{"compound": "YAG (Y3Al5O12)", "space_group": "Ia-3d", "system": "Be on Y's site", "method": "HSE06 hybrid DFT", "remark": "this charge state isn't settled", "d_min(Be–O), q = +2 [Å]": 1.66, "off-centre displacement of the Be atom at charge +2 [Å]": 0.86, "d_min(Be–O), q = +1 [Å]": 1.57, "off-centre displacement of the Be atom at charge +1 [Å]": 1.34, "d_min(Be–O), q = 0 [Å]": 1.57, "off-centre displacement of the Be atom at charge 0 [Å]": 1.33}